Calculated properties

* gaseous AlH2Me⁺, doublet, cation of: dihydrido(methyl)aluminium: ωB97X-D3(BJ) zero point energy (ZPE) 1.244 eV, lowest harmonic vibrational wavenumber 38 cm-1, maximum harmonic wavenumber ν̃_max 3257 cm-1
* gaseous NsBu2⁻, singlet, anion of: di-sec-butylaminyl radical: ωB97X-D3(BJ) zero point energy (ZPE) 6.699 eV
* gaseous Cu(CO)3, name: tricarbonylcopper: ωB97X-D3(BJ) zero point energy (ZPE) 0.605 eV, lowest harmonic vibrational wavenumber 56 cm-1, maximum harmonic wavenumber ν̃_max 2208 cm-1
* gaseous ZrCl2(OMe)⁻, singlet, anion of: dichloro(methoxo)zirconium: ωB97X-D3(BJ) zero point energy (ZPE) 1.168 eV, lowest harmonic vibrational wavenumber 29 cm-1, maximum harmonic wavenumber ν̃_max 3051 cm-1
* gaseous BCl(OEt)⁺, singlet, cation of: chloro(ethoxo)boron: ωB97X-D3(BJ) zero point energy (ZPE) 2.071 eV
* gaseous Sn(vinyl)2⁻, doublet, anion of: divinyltin: ωB97X-D3(BJ) zero point energy (ZPE) 2.202 eV
* gaseous HfBr(NMe2)2⁺, singlet, cation of: bromobis(dimethylamido)hafnium: ωB97X-D3(BJ) zero point energy (ZPE) 4.519 eV
* gaseous BH3(OH2)⁻, doublet, in loosely held pieces, anion of: aquatrihydridoboron: ωB97X-D3(BJ) (remark: the ion is at best metastable) zero point energy (ZPE) 1.279 eV, lowest harmonic vibrational wavenumber 102 cm-1, maximum harmonic wavenumber ν̃_max 3868 cm-1
* gaseous InCl2(NEt2), name: dichloro(diethylamido)indium: ωB97X-D3(BJ) zero point energy (ZPE) 3.859 eV
* gaseous Te(OH)(OEt)⁻, doublet, anion of: ethoxo(hydroxo)tellurium: ωB97X-D3(BJ) zero point energy (ZPE) 2.219 eV
* gaseous GaMe2(OSiMe3)⁺, doublet, cation of: dimethyl(trimethylsiloxo)gallium: ωB97X-D3(BJ) zero point energy (ZPE) 5.045 eV
* gaseous Pt(PF3)4⁺, doublet, cation of: tetrakis(trifluorophosphine)platinum: ωB97X-D3(BJ) zero point energy (ZPE) 1.196 eV